Computed values

When BaZn₂Al₃ in P6/mmm, No. 191 is calculated with r2SCAN, the states at the Fermi level per eV per atom of its element (Ba 5d) is 0.47, the states at the Fermi level per eV per atom of its element (Zn 3d) is 0.013 and the states at the Fermi level per eV per atom of its element (Al 3p) is 0.34.
When V₂Mo in C2/m, No. 12 is calculated with r2SCAN, the field gradient Vzz (Mo) is -2.25 ×10²¹ V/m², the field gradient's asymmetry (Mo) is 0.15, the quadrupole coupling size (Mo) is 1.20 MHz and the highest NQR line (Mo) is 0.358 MHz.
When BaPd3H6 in R3 is calculated with HSE06, the calculated band gap is 0.00 eV.
When Hf₄FeBi₂ in I4/mcm, No. 140 is calculated with r2SCAN, the states at the Fermi level per eV per atom of its element (Hf 5d) is 0.72, the states at the Fermi level per eV per atom of its element (Fe 3d) is 0.84, the states at the Fermi level per eV per atom of its element (Bi 6s) is 0.007 and the states at the Fermi level per eV per atom of its element (Bi 6p) is 0.076.
When VFePt in Cmcm, No. 63 is calculated with r2SCAN, the mean Bader charge (V) is 1.06 e, the mean Bader charge (Fe) is 0.22 e and the mean Bader charge (Pt) is -1.29 e.
We ran r2SCAN on CsBePO₄ in Pnma, No. 62 and found that its gap slope with pressure is 125 meV/GPa, its calculated gap slope with log volume is -7.86 eV, its calculated least direct gap slope with log volume is -7.86 eV and its hydrostatic bulk modulus is 63.0 GPa.
We ran r2SCAN+U+rVV10 on Tl₂Fe₂Br₇ in Cm, No. 8 and found that its calculated band gap is 1.80 eV.
When LaPd₂Al₃ in Cmcm, No. 63 is calculated with r2SCAN, the formation energy is -0.84 eV/atom.
We ran r2SCAN on La4Au2N in Cmce and found that its resistivity times mean free path along worst axis is 77.9 ×10⁻¹⁶ Ω m².
When Ra₂MnNpO₆ in Fm3̄m, No. 225 is calculated with r2SCAN+U, the electrons per atom (filled shells, Mn 3d) is 5.1, the band centre from the valence band top (filled shells, Mn 3d) is -2.54 eV, the electrons per atom (filled shells, Np 6d) is 1.8, the band centre from the valence band top (filled shells, Np 6d) is -3.95 eV, the electrons per atom (filled shells, Np 5f) is 3.6 and the band centre from the valence band top (filled shells, Np 5f) is -2.12 eV.
We ran r2SCAN shifted to the HSE06 gap on TlCuHfS₃ in Cmcm, No. 63 and found that its calculated onset above band gap is 0.16 eV, its onset of direct absorption at 10 per μm is 2.94 eV, its direct absorption at 589 nm is 2.6 per μm and its efficiency of an ideal solar cell 0.5 μm thick by direct absorption is 21.9 %.
We ran r2SCAN shifted to the HSE06 gap on Cs₂NaAlH₆ in R3̄m, No. 166 and found that its refractive index at 589 nm (across c) is 1.86 and its refractive index at 589 nm (along c) is 1.85.
We ran r2SCAN+rVV10 on In3Sb in P63/mmc and found that its calculated band gap is 0.00 eV.
When NbNi₈RhAl₂ in P4/mmm, No. 123 is calculated with r2SCAN, the magnetisation is 0.14 T and the spin polarisation at Fermi level is -76 %.
When Sc₃Mg₂Ga₄ in C2/m, No. 12 is calculated with r2SCAN, the plasma frequency is 3.51 eV, the rms Fermi velocity is 4.26 ×10⁵ m/s, the resistivity times mean free path is 18.2 ×10⁻¹⁶ Ω m², the lowest plasma frequency is 3.18 eV, the highest plasma frequency is 3.99 eV and the resistivity times mean free path along best axis is 14.7 ×10⁻¹⁶ Ω m².
When Bi2Te in I41/amd is calculated with r2SCAN+rVV10, the permittivity at 633 nm (ε1) is -7.8 and the permittivity at 633 nm (ε2) is 22.
When Cs₃Sn₂I₉ in P3̄m1, No. 164 is calculated with r2SCAN+rVV10, the absorption of a small sphere in water (400 to 700 nm) is 3.7 μm²/μm³ and the absorption of a small sphere in water (700 to 1350 nm) is 4.5 μm²/μm³.
We ran r2SCAN on Mg₂Pd₄AuBi in R3̄m, No. 166 and found that its plasma frequency is 4.88 eV, its rms Fermi velocity is 6.65 ×10⁵ m/s, its resistivity times mean free path is 14.3 ×10⁻¹⁶ Ω m², its lowest plasma frequency is 3.85 eV, its highest plasma frequency is 5.33 eV and its resistivity times mean free path along best axis is 12.3 ×10⁻¹⁶ Ω m².
We ran r2SCAN+U on Ni₂MnF₆ in P3̄1m, No. 162 and found that its gap slope with pressure is -41.4 meV/GPa, its calculated gap slope with log volume is 4.16 eV, its calculated least direct gap slope with log volume is 4.15 eV, its log moment slope with log volume is 0.08 and its hydrostatic bulk modulus is 100 GPa.
When C₁₄H₁₁FN₂OS in P1̄, No. 2 is calculated with r2SCAN+rVV10, the nearest neighbours (H–N) is 1.02 Å, the nearest neighbours (C–H) is 1.08 Å, the nearest neighbours (C–O) is 1.23 Å, the nearest neighbours (C–N) is 1.34 Å, the nearest neighbours (C–F) is 1.35 Å and the nearest neighbours (C–C) is 1.38 Å.
We ran r2SCAN+U on Cr₂SnV₃(PO₄)₆ in P1, No. 1 and found that its volume is 12.2 Å³/atom.
We ran r2SCAN on ordered Ta₀.₅Nb₀.₅Mo₂ in Cmmm, No. 65 and found that its electrons per atom (filled shells, Ta 5d) is 3.8, its band centre from the Fermi level (filled shells, Ta 5d) is -2.38 eV, its electrons per atom (filled shells, Nb 4d) is 4.1, its band centre from the Fermi level (filled shells, Nb 4d) is -2.40 eV, its electrons per atom (filled shells, Mo 4d) is 5.2 and its band centre from the Fermi level (filled shells, Mo 4d) is -2.45 eV.
We ran r2SCAN on NiPdCuZn in F4̄3m, No. 216 and found that its volume is 12.4 Å³/atom.
When CaLaPt in P4/mmm, No. 123 is calculated with r2SCAN, the field gradient Vzz (Ca) is -5.61 ×10²¹ V/m², the field gradient's asymmetry (Ca) is 0.00, the quadrupole coupling size (Ca) is 5.54 MHz, the highest NQR line (Ca) is 1.19 MHz, the field gradient Vzz (La) is 7.09 ×10²¹ V/m² and the field gradient's asymmetry (La) is 0.00.
When Cs₃Cd₂Cl₄F₃ in Imm2, No. 44 is calculated with r2SCAN+rVV10, the hole mass (along c) is 0.69 m_e and the hole mass (along a) is 5.7 m_e.
When Sc2Pt2GeSi3 in Cm is calculated with r2SCAN, the formation energy is -0.83 eV/atom.
We ran r2SCAN+rVV10 shifted to the HSE06 gap on Ba₄SbPCl₂ in P2/m, No. 10 and found that its refractive index at long wavelengths is 2.44, its electronic permittivity is 5.96, its refractive index at 589 nm is 2.71, its birefringence at long wavelengths is 0.032, its birefringence at 589 nm is 0.227 and its onset of direct absorption at 1 per μm is 1.44 eV.
We ran r2SCAN+rVV10 shifted to the HSE06 gap on SrGa₂NpBr₈ in P2/m, No. 10 and found that its calculated onset above band gap is 0.03 eV, its onset of direct absorption at 10 per μm is 1.66 eV, its direct absorption at 589 nm is 8.5 per μm and its efficiency of an ideal solar cell 0.5 μm thick by direct absorption is 29.2 %.
We ran r2SCAN + SOC on C₄H₄O₄Pb in P2₁/c, No. 14 and found that its valence spin splitting is 0.00 meV, its valence spin splitting coefficient α is 0.00 eV Å, its conduction spin splitting is 0.00 meV and its conduction spin splitting coefficient α is 0.00 eV Å.
When the 193Ir Mössbauer spectrum of Sr7Ir4O15 in P21 is calculated with r2SCAN, the mean isomer shift against Ir metal is -0.79 mm/s.
When Ca₃LaIr₈ in P3m1, No. 156 is calculated with r2SCAN, the width of hyperbolic range is 0.00 eV and the mean interband ε2 from 800 to 2500 nm is 45.
When Mg16AuZn12 in Cm is calculated with r2SCAN, the formation energy is -0.12 eV/atom.